According to HSE06 ΔSCF on r²SCAN geometries, the O atom (of those within 4 Å) whose 1s level changes most at an O vacancy holding one H (charge +1) in amorphous oxide of In and Zn in the atomic ratio 1:2 (remark: not checked against measurements; a learned potential made the glass; some sites include a lasting rearrangement of the glass) has a 1σ of the O 1s CLS (N = 21 sites) of 0.30 eV.

According to HSE06 ΔSCF on r²SCAN geometries, the O atom (of those within 4 Å) whose 1s level changes most at an O vacancy (charge +2) in amorphous In-Ga-Zn oxide (In:Ga:Zn = 2:1:1) (remark: not checked against measurements; a learned potential made the glass; some sites aren't minima in HSE06; some sites include a lasting rearrangement of the glass) has a 1σ of the O 1s CLS (N = 34 sites) of 0.41 eV.

According to LAK ΔSCF on r²SCAN geometries, the O atom (of those within 4 Å) whose 1s level changes most at an O vacancy (charge +2) in amorphous phase of In-Ga-Zn-O with 1:1:4 cation stoichiometry (remark: not checked against measurements; a learned potential made the glass; some sites include a lasting rearrangement of the glass) has a 1σ of the O 1s CLS (N = 24 sites) of 0.46 eV.